Calculated properties

Formula, System, Theory, Remark, Result
bare non-crystalline Al2O3, surface Al atom (bonded to 5 O; 2.2 Å below the surface's top heavy atom), r²SCAN ΔSCF on r²SCAN+rVV10 geometries, "one small patch, and a learned potential made the glass", Al 2p3/2 core-level shift with respect to the substrate line 0.37 eV; ΔBE_initial(Al 2p3/2) vs. substrate peak 0.31 eV; final-state (screening) contribution to the Al 2p3/2 binding energy shift from the substrate line 0.06 eV
bare RuAl(110), "surface Al atom (bonded to 6 Ru and 4 Al, and to Ru of the adsorbate; level with the adsorbate-free surface's top heavy atom; one of 2 alike) beside intact adsorbed (2,4-dimethylpentadienyl)(ethylcyclopentadienyl)ruthenium, coverage 1.00 per nm²", RPBE ΔSCF on r²SCAN+rVV10 geometries, "its lab check passed, but had no case like this; partly dissociated, with a bond stretched by over 18%", Al 2p3/2 core-level shift with respect to the substrate line 0.08 eV
α-cristobalite SiO2(101) with 4.9 Q³ silanols/nm², "Al atom (in C2H5Al; bonded to 2 C, and to 2 O of the surface) of the adsorbed product of the step O-AlMe2* + H → O-AlMe(CH2)* + H2 (earlier: AlMe3 monomer binds at O-H and loses Me as CH4), surface concentration Γ = 0.61 nm⁻²", HSE06 ΔSCF on r²SCAN+rVV10 geometries, not checked against measurements; the product may have lower forms, binding-energy shift ΔEB of the Al 2p3/2 level relative to Al with 3 C neighbors in gaseous Me3Al -0.08 eV
bare NiAl(110), "surface Al atom (bonded to 6 Ni and 4 Al, and to F of the adsorbate; 0.1 Å above the adsorbate-free surface's top heavy atom; Al-Ni 2.46 to 2.62 Å, Al-Al 2.88 to 3.01 Å, Al-adsorbate F 1.70 Å; one of 2 alike) beside reacted SF6 (split into F3S (on Ni) and 3 × F (on Al)), coverage 1.08 per nm²", r²SCAN ΔSCF on r²SCAN+rVV10 geometries, "its lab check passed, but had no case like this; other products may be lower", Al 2p3/2 core-level shift with respect to the substrate line 0.35 eV; ΔBE_initial(Al 2p3/2) vs. substrate peak 0.23 eV; final-state (screening) contribution to the Al 2p3/2 binding energy shift from the substrate line 0.12 eV
adsorbate-free Mo (110) facet, "Al atom (in CH3Al; bonded to C, and to 4 Mo of the surface) of the adsorbed product of the step AlMe2* → AlMe* + Me* (earlier: AlMe3 monomer dissociates at its bond to Me), surface concentration Γ = 0.89 nm⁻²", RPBE ΔSCF on r²SCAN+rVV10 geometries, not checked against measurements; the product may have lower forms, "core-level Al 2p3/2 binding-energy shift (relative to Al bonded to 3 C in gaseous AlMe3, after adding the adsorbate-free surface's work function) -2.82 eV"
bare AlN(10-10) surface, "surface Al atom (bonded to 4 N, and to Al of the adsorbate; 1.1 Å below the adsorbate-free surface's top heavy atom) beside reacted AlCl3 (split into AlCl2 (on Al and N) and Cl (on Al)), surface concentration Γ = 1.08 nm⁻²", PBEsol ΔSCF on r²SCAN+rVV10 geometries, "its lab check passed, but had no case like this; other products may be lower", Al 2p3/2 core-level shift with respect to the substrate line 0.26 eV
"Ru(0001), with a quarter layer of O in hcp hollows (2×2)", "Al atom (bonded to 3 C, and to O of the surface) of intact adsorbed AlEt3, coverage 0.99 per nm²", RPBE ΔSCF on r²SCAN+rVV10 geometries, not checked against measurements, "core-level Al 2p3/2 binding-energy shift (relative to Al bonded to 3 C in gaseous AlEt3, after adding the adsorbate-free surface's work function) -1.95 eV"
β-Si3N4(0001) with 6.0 F and 6.0 NH per nm², "Al atom (in C2H6Al; bonded to 2 C, and to F of the surface) of reacted AlMe3 (split into C2H6AlF (with F from the slab, with no bond to the surface) and CH3 (on Si)), coverage 0.67 per nm²", PBEsol ΔSCF on r²SCAN+rVV10 geometries, not checked against measurements; other products may be lower, binding-energy shift ΔEB of the Al 2p3/2 level relative to Al with 3 C neighbors in gaseous Me3Al 0.30 eV
gaseous aluminium trifluoride (AlF3), "Al atom (bonded to 3 F), in the isolated-molecule limit", RPBE ΔSCF on r²SCAN+rVV10 geometries, "its lab check passed, but lacked some of these elements", "Al 2p3/2 XPS peak shift in binding energy, referenced to Al with 3 bonded Cl neighbours in AlCl3 vapour 0.96 eV"
Si(100)-(2×1) with the dangling bond of every dimer atom saturated by one F, "Al atom (in CH3AlCl; bonded to C and Cl, and to 2 F of the surface) of reacted AlMe2Cl (split into CH3AlClF (with F from the slab, on F) and CH3 (on Si)), surface concentration Γ = 0.85 nm⁻²", PBEsol ΔSCF on r²SCAN+rVV10 geometries, not checked against measurements; other products may be lower, Al 2p3/2 binding energy shift relative to Al bonded to 2 C and Cl in gas-phase AlMe2Cl 0.23 eV
"OH-terminated m-HfO2(-111) (terminal OH: 2.3 nm⁻², bridging OH: 2.3 nm⁻²)", "Al atom (bonded to 3 C, and to 2 O of the surface) of intact adsorbed AlMe3, surface concentration Γ = 0.76 nm⁻²", HSE06 ΔSCF on r²SCAN+rVV10 geometries, not checked against measurements, binding-energy shift ΔEB of the Al 2p3/2 level relative to Al with 3 C neighbors in gaseous Me3Al -1.08 eV
adsorbate-free Al (111) facet, "Al atom (bonded to 3 Cl, and to Al of the surface) of intact adsorbed AlCl3, surface concentration Γ = 0.91 nm⁻²", r²SCAN ΔSCF on r²SCAN+rVV10 geometries, not checked against measurements, "ΔBE(Al 2p3/2) vs. Al bonded to 3 Cl in gas-phase AlCl3, after adding the work function Φ of the adsorbate-free surface -4.55 eV; initial-state Al 2p3/2 binding energy shift (vs. Al bound to 3 Cl in gaseous AlCl3, work function of the adsorbate-free surface added) -1.37 eV; relaxation contribution to the Al 2p3/2 chemical shift relative to Al bonded to 3 Cl in the free AlCl3 molecule, after addition of the adsorbate-free substrate's work function -3.18 eV"